Calculated properties

Calculations on Sr3GeH2 (Cmcm) with HSE yield a calculated band gap of 0.77 eV.

Calculations on EuAuZn2Ge (I4mm) with r²SCAN yield a calculated band gap of 0.00 eV.